Simulation summary

According to r²SCAN, a complex of a native O interstitial and a native O interstitial (O_i–O_i) in baddeleyite (zirconia) (most favourable atomic arrangement for each defect charge) (remark: the supercell may bias an open shell's anisotropy; not checked against measurements) has a lowest eigenvalue of the elastic dipole tensor in charge state +1, with the Fermi level at the VBM (positive for lattice expansion) of 6.2 eV, an elastic dipole tensor, middle principal component, q = +1, EF at VBM, positive if the defect expands the lattice of 13.4 eV and a highest principal component of the elastic dipole tensor, P_max (charge state +1, Fermi level at the valence band maximum, positive for expansion of the host) of 14.8 eV.